* monoclinic HfS3SeSn in Cm, in the HfPtS3Se lattice: HISS calculated direct band gap 2.194 eV